First-principles data

DD-PBE0 on HSE06 geometries predicts that a zinc monovacancy (V(Zn)) in zincite (ZnO) (charge +1, spin 3/2, about C3v symmetry, nucleus: Zn with 4 O at 1.96 to 1.98 Å, 3.58 Å from the atom with the most spin, mean of 3 alike) (remark: the isotropic part lacks core polarization) has an isotropic ⁶⁷Zn hyperfine coupling a of -0.66 MHz and an axial ⁶⁷Zn hyperfine coupling b (A∥ = a + 2b) of 0.05 MHz.